DFT results

r²SCAN+rVV10 predicts that GeBiSbSe4 in R3m (remark: doubtful: the gap is so narrow that the bands may be inverted) has a hole mass (harmonic mean over directions) of 0.223 m_e.
LDA gives a neutral indium-on-titanium antisite (next to 2 Ag, 4 In and 8 Ti) in Ti2AgIn in P4mm (supercell of 32 atoms) a mean outward shift of the defect site's first shell of neighbours of 0.038 Å and a largest shift of a host atom of 0.101 Å.
LDA gives B2Al2AsPSb2 in R3m (remark: doubtful: it includes the strain energy of another functional's geometry) an energy of mixing from BAlAsSb and BAlPSb in the R3m structure of 2.285 meV/atom.
GGA-PBEsol gives indium replacing iridium in IrPtSi2 in P2_1/m (1-in-8 replacement) a substitution energy of 3.65 eV.
PET-OMat-S (machine-learned potential) predicts that a neutral phosphorus-on-arsenic antisite in ordered AlP0.5As0.5 in R3m (64-atom cell, chemical potentials of the pure elements) has a formation energy of -0.32 eV.
optB88-vdW gives a PtAu(110) slab in P4/mmm (12.1 Å thick layer) (remark: doubtful: the k-mesh, or the interpolation on it, may be too coarse) a density of states within about 0.2 eV of the Fermi level of 0.933 states/eV per atom.
GGA-PBEsol gives aluminum replacing silicon in YTiSi in P4/nmm (x_Al = 25%) a lattice constant a of 4.016 Å, a lattice constant c of 7.577 Å, a mean distance from the doped site to its 9 nearest neighbours of 2.883 Å and a change in volume per atom of 2.188 %.
GGA-PBE gives an ordered Sc0.5In0.5N(110) slab in P4/mmm (9.0 Å thick layer) an ionization potential of 3.63 eV.